Calculations on monolayer CdCl₂ on monolayer HfSe₂ (parallel, AbC AbC stacking) (stacking sequence read from the bottom up, capital letters denote anions, lattice-matched by strain) with rev-vdW-DF2 with spin-orbit coupling (remark: not checked against measurements) yield a calculated energy band gap of 0.41 eV.
With HSE06 on r2SCAN geometries, we obtain for an O atom (bonded to 1 Ga and 2 Zn; 2.73 Å from the defect) at an O vacancy holding one H (charge -1; as H on metal; the missing O was bonded to 1 Ga and 3 Zn; nearest metals Zn at 1.8 Å, Zn at 1.9 Å, Ga at 2.3 Å, Zn at 2.4 Å and Zn at 3.3 Å) in amorphous Ga-Zn oxide (Ga:Zn = 1:2) (remark: such values missed their lab check; a learned potential made the glass; metals trap two of the electrons, and in HSE06 such forms are almost never as stable as charge +1; includes a lasting rearrangement of the glass) a ¹⁷O C_Q of 5.00 MHz.